Calculated properties

formula, system, functional, remark, result
"SiH2Cl2* → SiHCl2* + H* on NiSi(111) (Ni/Si-terminated) with 0.6 nm⁻² of preadsorbed 1,4-diisopropyl-1,4-diazabutadiene", "1.54 nm² cell, iPr-dad: 1,4-diisopropyl-1,4-diazabutadiene", rev-vdW-DF2, not checked against measurements, reaction energy with each species adsorbed separately -1.36 eV
La2Si2O7 with an amorphous structure, "reaction La-O + CH3OH → La-OCH3 + H-O of one molecule with one La-O bond, local geometry of one site picked for low-energy transition and final states: 2.16 Å bond from the attacked La (6 O ligands) to the leaving O (bound to 3 La, angles to the bond 127° and 138°)", r²SCAN on r²SCAN+rVV10 geometries, the same calculation in r2SCAN+rVV10 missed its lab check on reaction energies; a learned potential made the glass; other bonds change too; the search is unsure in glasses with a metal; the attacked bond doesn't fully break, product-state energy with the free molecule plus empty glass as the zero of energy (negative = more stable) -0.66 eV
the reaction Al(N(CH3)2)(iPr-amd)* → Al(N(CH3)2)* + iPr-amd* on Al/Cu-terminated η2-CuAl(001) (axes b < c < a), "iPr-amd: N,N'-diisopropylacetamidinate", rev-vdW-DF2, this method puts whole depositions too far uphill, reaction energy with each species adsorbed separately -0.23 eV
MgF2 (110) surface, "ligand transfer F* + SiCl3(CH3) → Cl* + SiFCl2(CH3), which hands Cl to a top Mg atom (originally bonded to 5 F), 1.58 nm² supercell", RPBE//r²SCAN+rVV10, not checked against measurements; the ligand ends on another atom, "energy change of reaction, separated reactants to products after desorption 0.08 eV; energy change on desorption of the gaseous product -0.56 eV"
pristine monoclinic HfO2(-111), "ligand transfer O* + TaF5 → O-TaF4* + F*, which hands F to a top Hf atom (originally bonded to 6 O), 1.31 nm² supercell", rev-vdW-DF2//r²SCAN+rVV10, not checked against measurements; the ligand ends on another atom, "energy change of reaction from isolated reactants to product, best site found -2.99 eV"
the reaction HCOOH* → HCOO* + H* on Rh(211) precovered with 1.7 (MeCp) per nm², 1.78 nm² cell, RPBE//rev-vdW-DF2, not checked against measurements; the layer has a lower arrangement that the search missed, reaction energy with each species adsorbed separately -1.06 eV
organosilicate glass (SiCOH) with one methyl group to each Si (modelled as Si22C22O33H66), "reaction Si-CH3 + HBr → Si-Br + CH4 of one molecule with one Si-CH3 bond, mean over 3 typical bonds", rev-vdW-DF2 on r²SCAN+rVV10 geometries, the same calculation in r2SCAN+rVV10 missed its lab check on reaction energies; the glass is a bond-switching model, "net reaction energy (zero at infinitely separated molecule and glass, byproduct evolved as free gas, exothermic negative) -0.96 eV"
decomposition of H2O* to OH* + H* over silicon-terminated tetragonal WSi2(112) with preadsorbed oxygen (14.5 atoms/nm²), supercell area of 1.24 nm², optB88-vdW//rev-vdW-DF2, "not checked against measurements; the surface itself rearranges; the layer rearranges into a higher form than its reference, and a lower one may exist; the layer rearranges into a lower form than its reference; the layer has a lower arrangement that the search missed; may include a further rebuilding of the surface", reaction energy with each species adsorbed separately -1.02 eV
SiClF3* → SiClF2* + F* on Co/Si-terminated CoSi2(110), -, rev-vdW-DF2, not checked against measurements, reaction energy with each species adsorbed separately -0.48 eV
Si3H8* → SiH3SiH2* + SiH3* on Cl-precovered (8.5 nm⁻²) Co/Si-terminated CoSi(100), supercell area of 1.17 nm², RPBE//rev-vdW-DF2, "not checked against measurements; the surface itself rearranges; it may split as it lands; the layer rearranges into a higher form than its reference, and a lower one may exist", reaction energy with each species adsorbed separately 2.91 eV
splitting of Ni(CO)3* into Ni(CO)2* and CO* on the Ni2Al3(10-11) surface with aluminum as the outermost layer, -, RPBE//rev-vdW-DF2, this method puts whole depositions too far uphill; a bond is so stretched that an adsorbate may be little more than its pieces, reaction energy with each species adsorbed separately -0.78 eV
reaction AlH2(N(CH3)2)* → AlH(N(CH3)2)* + H* on Al-terminated D023-ZrAl3(110), -, r²SCAN+rVV10//rev-vdW-DF2, this method puts whole depositions too far uphill, reaction energy with each species adsorbed separately 0.16 eV
reaction ZrCpCl3* → ZrCl3* + (Cp)* on Si-terminated ZrSi2(021) (axes c < a < b), -, RPBE//rev-vdW-DF2, this method puts whole depositions too far uphill, reaction energy with each species adsorbed separately 0.25 eV
dissociation of adsorbed N2H4 into 2 adsorbed NH2 on Mo(110) with 1.1 preadsorbed C6H6 per nm², supercell area of 1.75 nm², RPBE//rev-vdW-DF2, not checked against measurements, reaction energy with each species adsorbed separately -2.70 eV
hydroxylated α-Al2O3(0001) with 15.3 bridging OH/nm², "reaction O-H* + VOCl3 → O-VOCl2* + HCl (first ligand exchange), 1.37 nm² supercell", HSE06-D3(BJ)//r²SCAN+rVV10, not checked against measurements, "energy change on going from the separated reactants to the separated products -0.54 eV; best-site reaction energy including product desorption, from separated reactants to separated products (best of the sites found) -1.13 eV; energy of reaction from isolated reactants to adsorbed products, before any product desorbs -1.15 eV; ΔE_des of the gaseous product 0.61 eV"
non-crystalline SiOCN with 11 atom % H (represented by Si40O40N18C10H14), "reaction Si-O + HCl → Si-Cl + H-O of one molecule with one Si-O bond, 3-bond average, typical sites", PBE0-D3(BJ) on r²SCAN+rVV10 geometries, the same calculation in r2SCAN+rVV10 missed its lab check on reaction energies; the glass is a bond-switching model; many such bonds gave no path; at some sites the attacked bond doesn't fully break, product-state energy with the free molecule plus empty glass as the zero of energy (negative = more stable) 1.62 eV
β-Si3N4(0001) with 6.0 Cl and 6.0 NH per nm², "etch step (*N)2(*NH)SiCl + HF(g) + H2O(g) → (*N)2SiClF + *NH2 + H2O(g) (HF breaking the Si-N back bond (to *NH), with H2O as the proton's relay), 1.50 nm² cell", HSE06-D3(BJ)//r²SCAN+rVV10 with a ωB97M-V cluster correction, not checked against measurements; the path runs on past a lower adduct, ΣE(isolated products) − ΣE(isolated reactants) 1.43 eV; ΔE_rxn from isolated reactants to adsorbed products (before desorption) 1.22 eV; E_des of the gaseous product 0.21 eV
Al(acac)I2* → AlI2* + acac* step on the aluminum-terminated NiAl(100) surface, acac: acetylacetonate, rev-vdW-DF2, this method puts whole depositions too far uphill; an adsorbate has partly split, reaction energy with each species adsorbed separately 0.12 eV
reaction Ru(CH2CHCHCH2)(PhEt)* → Ru(CH2CHCHCH2)* + PhEt* on Ru(0001), PhEt: ethylbenzene, rev-vdW-DF2, this method puts whole depositions too far uphill; a bond is so stretched that an adsorbate may be little more than its pieces, reaction energy with each species adsorbed separately -0.88 eV
Ge(111):H with one H per top Ge, "etch step I(g) → I (on its neighbour Ge), with the surface's Ge-Ge parted (the first reaction of I• near the Ge-Ge back bond of (*Ge)GeI3; once the site has reacted with 2 HI), 1.25 nm² supercell", HSE06-D3(BJ)//r²SCAN+rVV10, not checked against measurements; its electronic state is in doubt; without the halogen atom's spin-orbit coupling, energy of the product relative to the separated reactants -1.03 eV
the reaction TiCp2* + H* → Ti(Cp)* + CpH* on Si/Ti-terminated C54-TiSi2(131) (axes a < b < c), -, rev-vdW-DF2, "this method puts whole depositions too far uphill; an adsorbate's ring lies on the surface, and has nearly left its metal", reaction energy with each species adsorbed separately 0.70 eV
La2Hf2O7 with an amorphous structure, "reaction La-O + NH3 → La-NH2 + H-O of one molecule with one La-O bond, 3-bond average, typical sites", r²SCAN+rVV10, this method missed its lab check on reaction energies; a learned potential made the glass; the search is unsure in glasses with a metal; at some sites the attacked bond doesn't fully break; at some sites it includes a lasting rearrangement of the glass; at some sites the energy may include a settling of the glass, product-state energy with the free molecule plus empty glass as the zero of energy (negative = more stable) 1.09 eV
the reaction Pt(cod)* → Pt* + cod* on Pt(111), "cod: 1,5-cyclooctadiene", rev-vdW-DF2, this method puts whole depositions too far uphill, reaction energy with each species adsorbed separately 1.13 eV
RhCl2* → RhCl* + Cl* on Al/Rh-terminated RhAl(110) with 7.9 preadsorbed CH per nm², supercell area of 1.01 nm², r²SCAN+rVV10//rev-vdW-DF2, this method puts whole depositions too far uphill; the surface itself rearranges; the search may have missed a lower arrangement of the layer, reaction energy with each species adsorbed separately 0.46 eV
bond cleavage in adsorbed MoOI yielding MoI* + O* on the Mo/Si termination of tetragonal MoSi2(110), -, optB88-vdW//rev-vdW-DF2, this method puts whole depositions too far uphill, reaction energy with each species adsorbed separately 0.75 eV
the reaction AlH(CH3)2* → Al(CH3)2* + H* on Al-terminated Al3Ti(110) precovered with 8.6 CH3 per nm², 1.4 nm² cell, r²SCAN+rVV10//rev-vdW-DF2, this method puts whole depositions too far uphill; an adsorbed state may be short-lived; the layer rearranges into a lower form than its reference; the surface itself rearranges; the layer has a lower arrangement that the search missed; the layer is metastable, reaction energy with each species adsorbed separately 1.21 eV
the reaction CH3O* → CH3* + O* on Al/Ru-terminated RuAl(110), -, rev-vdW-DF2, not checked against measurements, reaction energy with each species adsorbed separately -0.67 eV
bare bixbyite In2O3(111) slab, "etch step *OH + *OH → *O + H2O(g) (H2O forming from OH and a neighbouring OH; once the site has reacted with 2 HF), cell area 1.78 nm²", rev-vdW-DF2//r²SCAN+rVV10, not checked against measurements; the initial surface may have a lower form, reaction energy to separated products 2.49 eV
reaction Si2H6* + Cl* → SiH3SiH2* + HCl* on Si-terminated MnP-type RhSi(011) (axes b < a < c) precovered with 8.8 Cl per nm², supercell area of 1.58 nm², optB88-vdW//rev-vdW-DF2, not checked against measurements; an adsorbed state may be short-lived, reaction energy with each species adsorbed separately -0.14 eV
the reaction CH3CH2CH2* → CH3CHCH2* + H* on Ir(100), -, RPBE//rev-vdW-DF2, not checked against measurements, reaction energy with each species adsorbed separately -0.39 eV
Ta(CH3O)5(NH3)(ads) → Ta(CH3O)5(NH2)(ads) + H(ads) on ε-TaN(10-11) (N termination), -, optB88-vdW//rev-vdW-DF2, this method puts whole depositions too far uphill, reaction energy with each species adsorbed separately -0.45 eV
MgAl2O4 with an amorphous structure, "reaction Mg-O + HF → Mg-F + H-O of one molecule with one Mg-O bond, a single bond of length 2.01 Å selected for low TS energy, target Mg bound to 5 O, departing O bound to 2 Al plus 1 Mg at 98° and 151° from the bond", PBE0-D3(BJ) on r²SCAN+rVV10 geometries, the same calculation in r2SCAN+rVV10 missed its lab check on reaction energies; a learned potential made the glass; other bonds change too; the search is unsure in glasses with a metal; the attacked bond doesn't fully break, product-state energy with the free molecule plus empty glass as the zero of energy (negative = more stable) -0.93 eV